Crystal	Space group	Case	Functional	Remark	Energy of formation [eV]	measured
VNbO4	P21/c	neutral O vacancy (next to 1 Nb and 2 V), 36-atom cell, from the pure elements	r2SCAN	doubtful: it includes the strain energy of another functional's geometry	5.4	-
ordered MgGe0.5Si0.5N2	No. 7	neutral V_N (site 4 of 4), 32-atom supercell, referenced to the pure elements	MACE-MPA-0 (machine-learned potential)	-	3.2	-
Zr2HfN3	No. 139	neutral H_i, 30-atom supercell, referenced to the pure elements	rev-vdW-DF2	doubtful: it includes the strain energy of another functional's geometry	1.4	-
ilmenite-type lithium metatantalate	No. 148	neutral Li_i, 40-atom supercell, referenced to the pure elements	TPSS	doubtful: it includes the strain energy of another functional's geometry	0.0	-
ordered Ba0.5Sr0.5HfO3	No. 65	neutral O_i, 30-atom supercell, referenced to the pure elements	r2SCAN	-	2.8	-
rhombohedral tetraboron carbide	-	neutral V_B (next to 5 B and 1 C), supercell size: 30 atoms, chemical potential limit: C-rich	MACE-MPA-0 (machine-learned potential)	-	2.7	-
ZnO	P42/mnm	neutral Cu interstitial, 32-atom cell, from the pure elements	r²SCAN+D3(BJ)-ATM	doubtful: it includes the strain energy of another functional's geometry	2.6	-
ordered PtSSe0.5Te0.5	No. 6	neutral Te_i, 24-atom supercell, referenced to the pure elements	r2SCAN	doubtful: it includes the strain energy of another functional's geometry	3.1	-
elemental silicon	No. 206	neutral V_Si, 32-atom supercell, referenced to the pure elements	PET-MAD-S 1.6 (machine-learned potential)	-	2.3	Si (Fd-3m): vacancy formation energy = 3.6 eV (error 0.5 eV)
InAlN2	P3m1	neutral Al vacancy, 36-atom cell, from the pure elements	PET-OMat-S (machine-learned potential)	-	8.2	-
SnGe4Si	P3m1	neutral Ge-on-Si antisite, 24-atom cell, from the pure elements	optB86b-vdW	doubtful: it includes the strain energy of another functional's geometry	-0.1	-
Ni3RuSi8	Pm-3m	neutral Ni vacancy, 24-atom cell, from the pure elements	rSCAN	doubtful: it includes the strain energy of another functional's geometry	2.4	-
zinc metavanadate	No. 5	neutral v_O (site 2 of 3), 36-atom supercell, referenced to the pure elements	PBE	-	3.9	-
ZrZn2Ga	P4/mmm	neutral Zn-on-Zr antisite, 32-atom cell, from the pure elements	PBEsol	doubtful	3.1	-
NiPtHf2Ge2	No. 115	neutral V_Ni, 24-atom supercell, referenced to the pure elements	PBE	-	1.9	-
MoW2GeSi5	No. 8	neutral Si_W (next to 1 Ge and 9 Si), 27-atom supercell, referenced to the pure elements	PBE	-	4.3	-
SnRbCsI6	No. 216	neutral Cs_Rb, 36-atom supercell, referenced to the pure elements	PBE	doubtful: it includes the strain energy of another functional's geometry	-0.3	-
Si3C	No. 156	neutral V_Si (site 8 of 9), supercell size: 36 atoms, chemical potential limit: C-rich	PBEsol	-	-0.8	-
In3GaO6	R3	neutral In vacancy (site 1 of 3), 40-atom cell, from the pure elements	MACE-MPA-0 (machine-learned potential)	-	7.1	-
ordered InP0.25As0.75	No. 160	neutral V_As (site 3 of 3), 32-atom supercell, referenced to the pure elements	AM05	doubtful: it includes the strain energy of another functional's geometry	2.4	-
InZnScO4	No. 160	neutral Zn_In, 28-atom supercell, referenced to the pure elements	PBEsol	-	2.8	-
γ-ZrH	P42/mmc	neutral H interstitial, 32-atom cell, Zr-rich	PBEsol	-	0.1	-
ordered CuGa0.5Al0.5O2	No. 164	neutral V_Ga, 32-atom supercell, referenced to the pure elements	AM05	doubtful: it includes the strain energy of another functional's geometry	7.0	-
arsenic(III) telluride	No. 12	neutral Te_i, supercell size: 30 atoms, chemical potential limit: Te-rich	PBE+D3(BJ)	doubtful	2.4	-
ordered Ga0.75Al0.25Sb	No. 8	neutral V_Sb (site 1 of 6), 32-atom supercell, referenced to the pure elements	PBEsol	-	2.7	-
ordered Sn0.6Ge0.4	No. 8	neutral V_Sn (site 2 of 6), supercell size: 30 atoms, chemical potential limit: Ge-rich	PBEsol	-	1.1	-
RuMoP	No. 157	neutral Ru_Mo, 27-atom supercell, referenced to the pure elements	PET-OMat-S (machine-learned potential)	-	0.2	-
ordered Hf0.5Zr0.5C	No. 166	neutral V_C, 28-atom supercell, referenced to the pure elements	PBE	-	1.2	-
cubic dimagnesium silicide	-	neutral V_Si, supercell size: 24 atoms, chemical potential limit: Mg-rich	PBEsol	-	1.5	-
WNbS2Te2	No. 187	neutral V_W, 24-atom supercell, referenced to the pure elements	PET-OMat-S (machine-learned potential)	doubtful: it includes the strain energy of another functional's geometry	2.0	-
zirconium ruthenium phosphide	No. 157	neutral V_P (next to 6 Ru and 3 Zr), 27-atom supercell, referenced to the pure elements	r2SCAN	-	2.2	-
Ti3MoN2	Imm2	neutral Mo-on-Ti antisite (site 3 of 3), under -3% of biaxial strain in the (001) plane ({001} on the underlying tetragonal axes), 30-atom cell, from the pure elements	PET-MAD-S 1.6 (machine-learned potential)	-	1.6	-